formula & space group & system & method & remark & result \\
\hline
a-InGaZnO (In:Ga:Zn = 5:1:3) & - & In atom (bonded to 5 O; to 4 O without the defect; 2.55 Å from the defect) at interstitial H (charge -1; as a hydroxyl; nearest metals Zn at 2.4 Å, In at 2.6 Å, Zn at 2.6 Å, In at 2.7 Å and Zn at 2.9 Å) & r²SCAN & such values missed their lab check, which had only other elements; a learned potential made the glass; it may ionize in a larger cell; metals trap two of the electrons, and in HSE06 such forms are almost never as stable as charge +1; includes a lasting rearrangement of the glass & quadrupole coupling C_Q of ¹¹⁵In 272 MHz; field-gradient asymmetry η 0.57 \\
gaseous ZnMe(tBu) & - & name: (tert-butyl)(methyl)zinc & binary-encounter-Bethe (BEB) theory on Hartree-Fock orbitals with an ωB97M-V threshold & not checked against measurements & total electron-impact ionization cross section at 70 eV 16.8 Å²; total electron-impact ionization cross section at 100 eV 16.4 Å²; total electron-impact ionization cross section at 200 eV 13.2 Å²; total electron-impact ionization cross section at 500 eV 8.03 Å²; total electron-impact ionization cross section at 1000 eV 4.98 Å² \\
monoclinic ZrO2 & P21/c & C on O's site next to a vacancy of O, charge -1, spin 1/2, on the O site with 4 Zr at a mean 2.21 Å and the O site with 3 Zr at a mean 2.09 Å, about C1 symmetry, nucleus: Zr with 5 O at 2.11 to 2.20 Å and 1 C at 2.12 Å, 4.15 Å from the atom with the most spin & DD-PBE0 on HSE06 geometries & not checked against measurements; the sign means little, as η is near 1 & quadrupole coupling eQVzz/h of ⁹¹Zr 59.6 MHz \\
hydrogenated amorphous SiCN with 39 atomic percent hydrogen (simulated as Si36N22C28H54) & - & reaction Si-C + CH3OH → Si-OCH3 + H-C of one molecule with one Si-C bond, one site chosen for a low-lying product: 1.89 Å bond, attacked Si with 1 H, 1 N and 2 C neighbors, leaving C with 1 H and 3 Si neighbors, angles to the bond 90°, 110° and 146° & r²SCAN+rVV10 & this method missed its lab check on reaction energies; the glass is a bond-switching model & reaction energy (from the free gas and the empty glass, negative if favourable) -2.24 eV \\
HI(ads) on freestanding ML-MoS2 & - & molecular adsorption, coverage 0.72 nm⁻² & ωB97M-V//r²SCAN+rVV10 & not checked against measurements & adsorption energy (negative if bound) -0.23 eV \\
adsorbate-free Pt(111) surface & - & ordered monolayer of the thiol C12H10S (R-SH → RS* + ½ H2, R = biphenyl-4-yl), grafting density 3.75 molecules/nm², 1 per simulation cell & rev-vdW-DF2 & not checked against measurements & reaction energy per molecule (from the uncoated surface and the gas, negative if favourable) -2.12 eV; reaction energy per area (from the uncoated surface and the gas, negative if favourable) -8.0 eV/nm²; work function of the uncoated surface 5.97 eV \\
the bcc Mo(110) / 6 atomic planes of Ta-terminated anti-CdI2-type Ta2N(0001) / bcc Mo(110) junction & - & listed from the bottom up, matched at 9:8:9 surface cells, strained by up to 2.5%, close-packed rows parallel & LAK + Landauer transport & the same calculation in r2SCAN missed its lab check on sharp joins of pure metals; an idealized interface & specific resistance 2.17 fΩ m²; mean electron reflection probability 70.5 %; Landauer conductance per area 0.3249 ×10¹⁵ S/m² \\
hydroxylated m-HfO2(-111) slab with 2.3 singly coordinated and 2.3 bridge-bonded OH groups per nm² of surface & - & N atom (in C9H24HfN3O3; bonded to 2 C and Hf) of the adsorbed product of the step O-Hf(NEtMe)3* + O3 → O-Hf(NEtMe)2(NMeCHMe-OOOH)* (earlier: Hf(NEtMe)4 binds at O-H and loses NEtMe as HNEtMe), surface coverage 0.76 nm⁻² & HSE06 ΔSCF on r²SCAN+rVV10 geometries & its lab check passed, but had no case like this; the product may have lower forms & core-level N 1s binding energy (from the vacuum level of the adsorbate-free surface, calibrated to one measured line) 402.73 eV \\
wurtzite aluminum nitride & P63mc, #186 & W dopant on an Al site (WAl), q = +3 & HSE06 & - & on-site force constant of W (softest direction) 45.7 eV/Å²; on-site force constant of W (intermediate direction) 55.3 eV/Å²; on-site force constant of W (stiffest direction) 55.3 eV/Å² \\
Co(0001) (clean surface) & - & inhibitor layer of (dimethylamino)trimethylsilane (bound by SiMe3(NMe2) → SiC5H14N* + ½ H2), lateral cell area 1.47 nm², 0.7 molecules per square nanometre & r²SCAN+rVV10 & - & work function 3.98 eV \\
chlorine-terminated Ge(111) surface & - & reaction SiH4(g) + Cl* → SiH3* + HCl(g) (exchange with a surface group; the two bonds swap partners) at a surface Ge atom, 1.25 nm² supercell & RPBE//r²SCAN+rVV10 & not checked against measurements & activation barrier (from the adsorbed state) 3.11 eV; transition-state energy (relative to the separated reactants) 3.17 eV; reverse barrier (from the adsorbed products) 2.86 eV; overall barrier (largest rise from any state to a later one, desorption included) 3.17 eV \\
SiO2 on the polar faces of 4H-SiC (model 4) & - & C atom (bonded to 1 C at 1.53 Å and 3 Si at 1.90 to 1.93 Å; 1.2 Å from the defect's centre; 1.3 Å into the 4H-SiC from the interface at the Si face (0001) of 4H-SiC) at a regular C-C bond with added H (charge 0; spin moment 1 μB; 1.0 Å into the 4H-SiC from the interface at the Si face (0001) of 4H-SiC) in a stack & r²SCAN ΔSCF on HSE06 geometries & atoms' shifts narrowly missed their lab check; one small model of the interface; the mean of any spin-split line; the passivant doesn't stay bonded at the defect; the named bond stays whole, and another breaks & core-level C 1s binding-energy shift (relative to the mean line inside the 4H-SiC without the defect) 0.83 eV \\
CH3CHCHC(CH3)O(ads) on Mo(110) & - & - & r²SCAN+rVV10//rev-vdW-DF2 & the same calculation in rev-vdW-DF2 missed its lab check & adsorption energy (negative if bound) -3.42 eV; formation energy (against CH4(g), H2O(g) and H2(g)) 2.66 eV \\
Cl-terminated Si0.5Ge0.5(100)-(2×1) (one Cl per dimer atom) & - & reaction Cl* + AsH3 → AsH2* + HCl, at a gas pressure of 10 Pa, in a 1.22 nm² simulation cell & transition-state theory on rev-vdW-DF2//r²SCAN+rVV10 & this method missed its lab check on sticking probabilities; one random arrangement of the alloy & Arrhenius activation energy of the reaction from the adsorbed state (250 °C) 0.94 eV; log10 of the rate constant of the reaction from the adsorbed state in s⁻¹ (250 °C) 1.8; log10 of the reverse rate constant in s⁻¹ (250 °C) 7.8; log10 of the reaction probability per collision (250 °C) -11.7 \\
Mg + Mo system (two neutral atoms in free space) & - & lowest state identified, spin-unrestricted SCF & scalar-relativistic r²SCAN & - & expectation value of S² (1.1 Å apart) 2.04; expectation value of S² (1.2 Å apart) 2.13; expectation value of S² (1.3 Å apart) 2.17; expectation value of S² (1.4 Å apart) 2.23; expectation value of S² (1.5 Å apart) 2.29; expectation value of S² (1.6 Å apart) 6.19 \\
the gas-phase dissociative ionization e⁻ + Ru(EtCp)Me(CO) → Ru(EtCp)Me + CO⁺ + 2 e⁻ & - & - & r²SCAN-D4//ωB97X-D3(BJ) & not checked against measurements & thermochemical threshold energy at 0 K 16.13 eV \\
bixbyite indium sesquioxide & - & Si dopant on an In site (SiIn), +1 charge state, on the 6-fold coordinated In site (In–O = 2.18 Å) & r²SCAN & - & Bader charge of O (mean over 6 atoms 1.9 Å from the defect's centre) -1.40 e; Bader charge of In (mean over 6 atoms 3.3 Å from the defect's centre) 1.92 e; Bader charge of In (mean over 3 atoms 3.8 Å from the defect's centre) 1.93 e; Bader charge of O (mean over 6 atoms 4.0 Å from the defect's centre) -1.28 e \\
splitting of IrO(CH2CHCHCH2)* into co-products IrO* and CH2CHCHCH2* on the (211) face of iridium & - & - & RPBE//rev-vdW-DF2 & this method puts whole depositions too far uphill & reaction energy (each species adsorbed separately) -1.03 eV \\
gas-phase ion-pair formation e⁻ + AlCpH → AlH⁺ + Cp⁻ + e⁻ & - & - & CCSD(T)//ωB97X-D3(BJ) & not checked against measurements & thermochemical threshold energy at 0 K 8.56 eV \\
aqueous conversion of [MoO2(H2PO4)2(OH)(H2O)]⁻ (distorted octahedral, singlet, ligand bound by 2 phosphoryl O, protonated at phosphoryl O ×4) to [MoO2(HPO4)(H2PO4)(H2O)]⁻ (octahedral, singlet, ligand bound by 3 phosphoryl O, protonated at phosphoryl O ×3) & - & balanced by liquid water; ligand, in any protonation state: phosphate & ωB97M-V/SMD//B3LYP-D4 with no outer waters & not checked against measurements & standard Gibbs energy change at 25 °C -2.0 kJ/mol \\
intralayer interstitial Co in free-standing monolayer PtSe2 (1T phase) & - & - & r²SCAN+rVV10 with spin–orbit coupling & such values missed their lab check & transition level above valence band (0/-1) 1.03 eV; transition level below conduction band (0/-1) 0.37 eV; transition level relative to the vacuum level (0/-1) -4.72 eV \\
the reaction SiF* + H* → HF* + Si* on Si-terminated NbSi2(10-12) & - & - & rev-vdW-DF2 & - & F-Si distance in the transition state (breaking bond) 2.00 Å; F-H distance in the transition state (forming bond) 1.08 Å; magnitude of the transition state's imaginary frequency (rigid slab) 370 cm-1; net Bader charge on the adsorbate in the transition state -0.23 e; zero-point correction to the forward barrier -0.06 eV \\
aqueous equilibrium [Fe(H2O)6]³⁺ + C2H4O7P2⁴⁻ ⇌ [Fe(C2H5O7P2)(OH)(H2O)3]⁻ + 2 H2O & - & ligand, in any protonation state: 1-hydroxyethane-1,1-diphosphonate & ωB97M-V/SMD//B3LYP-D4 with 12 explicit outer waters & this method missed its lab check; the method's mean absolute error on like measurements is 1.8 log units & log10 of the binding constant at 25 °C 21.7; standard Gibbs energy of reaction at 25 °C -123.7 kJ/mol \\
tin-alloyed rutile TiO2 containing 1 Sn in place of Ti per 8 formula units & - & (101) epilayer on RuO2 with no misfit relaxation, P-1 structure, axes of the rutile prototype, monodomain, 0 K, strain held constant & LDA & the same calculation in r2SCAN+rVV10 missed its lab check; functionals disagree on whether it's polar; for one orientation of the dopants; undoped rutile TiO2 comes out much too soft & lowest principal static permittivity 122; middle principal static permittivity 130; highest principal static permittivity 360 \\
amorphous indium gallium zinc oxide (In:Ga:Zn = 1:3:2 in atomic ratio) with interstitial oxygen & - & Fermi energy at EC, chemical potential set by ½O2 & HSE06 (relaxed in HSE06) & a learned potential made the glass; not checked against measurements, and a related check on crystals missed & standard deviation over sites of the formation energy (charge 0) 0.20 eV; standard deviation over sites of the formation energy (charge -1) 0.23 eV; standard deviation over sites of the formation energy (charge -2) 0.34 eV \\
a-InGaZnO (In:Ga:Zn = 2:1:3) & - & Zn atom (neighbours O at 1.90, 1.92, 1.99 and 2.12 Å; nearest metal Ga at 2.83 Å; 6.59 Å from the defect) at an O vacancy (charge +1; the missing O was bonded to 3 In and 1 Zn; nearest metals In at 2.3 Å, In at 2.4 Å, Zn at 2.5 Å, In at 2.8 Å and Ga at 3.0 Å) & LAK on r²SCAN geometries & not checked against measurements; a learned potential made the glass; the isotropic part lacks core polarization; this form is never the stable one in HSE06 & isotropic ⁶⁷Zn hyperfine coupling -8.7 MHz; principal ⁶⁷Zn hyperfine value (smallest in size) -7.8 MHz; principal ⁶⁷Zn hyperfine value (middle in size) -8.8 MHz; principal ⁶⁷Zn hyperfine value (largest in size) -9.5 MHz \\
He + Ir system (two neutral atoms in free space) & - & lowest electronic state found, relative to the separated-atom limit & scalar-relativistic CCSD(T) & not checked against measurements; lacks spin-orbit coupling, which matters here & interaction energy (1.2 Å apart) 5.497 eV; interaction energy (1.3 Å apart) 3.232 eV; interaction energy (1.4 Å apart) 2.050 eV; interaction energy (1.6 Å apart) 1.244 eV; interaction energy (1.8 Å apart) 0.910 eV; interaction energy (2 Å apart) 0.644 eV \\
gas-phase electron-impact dissociative ionization InH + e⁻ → In⁺ + H + 2e⁻ & - & - & ωB97M-V//ωB97X-D3(BJ) & not checked against measurements & thermochemical threshold energy at 0 K 8.24 eV \\
bare W(110) slab & - & surface W atom (bonded to H and 10 W, and to N and Zr of the adsorbate; level with the adsorbate-free surface's top heavy atom) beside reacted Zr(NMe2)4 (split into C8H23N4Zr (on W) and H (on W)), surface coverage 0.88 nm⁻² & r²SCAN on r²SCAN+rVV10 geometries & other products may be lower & Bader charge of W (ground state) 0.13 e; Bader charge of W (with the core hole, counting its charge) -0.44 e \\
gas-phase formation of Ga(HCOO)F2 and HF from GaF3 and HCOOH by protonolysis & - & - & CCSD(T)//ωB97X-D3(BJ) & the same calculation in ωB97M-V missed its lab check on activation energies; the saddle lies below the separated products; its basis overbinds saddles with such heavy atoms, so the barrier is probably too low & activation enthalpy at 298 K (from separated reactants, singlet path) -67.1 kJ/mol \\
amorphous InGaZnO4 quenched at 3 K/ps & - & O atom (bonded to 2 Ga and 1 Zn at 1.82 to 2.00 Å), no defects, quench #7 & r²SCAN & such values missed their lab check; a learned potential made the glass & quadrupole coupling C_Q of ¹⁷O 4.59 MHz; field-gradient asymmetry η 0.44 \\
dissociation of adsorbed SiCl2I into SiCl2* and I* on Si-terminated CoSi2(111) & - & - & RPBE//rev-vdW-DF2 & not checked against measurements & reaction energy (each species adsorbed separately) -0.40 eV \\